Simulation summary

With DFT (PBEsol), we obtain for the (110) surface of CuNi$_{2}$Co (P4/mmm) (3.5 Å thick) a work function φ of 4.98 eV. With HSE06 hybrid DFT, we obtain for the (110) surface of IrZrScMg (F$\bar{4}$3m) (9.4 Å thick) a work function φ of 3.91 eV. Calculations on the (010) surface of AlCu$_{2}$Co (C2/m) (5.4 Å thick) with DFT (PBEsol) yield a work function φ of 4.21 eV. With WC, we obtain for the (100) surface of TiRhCu2 (I4/mmm) (7.1 Å film) a work function φ of 4.23 eV. With DFT (PBEsol), we obtain for the (010) surface of RhHfAs (Pnma) (7.8 Å thick) a work function φ of 4.38 eV. Calculations on the (001) surface of SnAg$_{5}$Sc$_{6}$ (Immm) (14.4 Å thick) with r²SCAN+D3(BJ) yield a work function φ of 3.72 eV. With r2SCAN meta-GGA, we obtain for the (001) surface of NiTiAs (Pnma) (10.6 Å thick) a work function φ of 3.87 eV. Calculations on the (10-11) surface of Ru2Pt3 (R-3m) (4.7 Å film) with optB88-vdW yield a work function φ of 5.48 eV. With DFT-LDA, we obtain for the (110) surface of YB$_{6}$ (Pm$\bar{3}$m) (14.4 Å thick) a work function φ of 5.44 eV. In the lab, YB6 (Pm-3m) shows a work function of 2.22 eV (thermionic emission). With MGGAC, we obtain for the (100) surface of Ru$_{2}$CaAs$_{2}$ (I4/mmm) (8.3 Å thick) a work function φ of 4.17 eV. Calculations on the (001) surface of CoPt (P4/nmm) (7.2 Å film) with HSE06 hybrid DFT (remark: doubtful) yield a work function φ of 5.28 eV. Calculations on bromine replacing selenium in a sheet of Ge$_{2}$SeTe (in-plane strain ε$_{xx}$ = ε$_{yy}$ = +0.75%, 25% Br) with vdW-DF-cx (remark: doubtful) yield a work function φ of 3.54 eV. Calculations on the (111) surface of L12 Pt$_{3}$Co (11.1 Å thick) with optB86b-vdW yield a work function φ of 5.59 eV. Calculations on the (110) surface of CuHf$_{3}$ (P4/mmm) (11.0 Å thick) with rev-vdW-DF2 yield a work function φ of 4.16 eV. Calculations on the (10$\bar{1}$0) surface of Al$_{3}$ZnMg$_{3}$Ge$_{2}$ (P$\bar{6}$2m) (5.8 Å thick) with DFT (PBEsol) yield a work function φ of 4.21 eV. Calculations on the (111) surface of AuCu3-type Pd$_{3}$Y (9.4 Å thick) with DFT (PBEsol) yield a work function φ of 4.15 eV.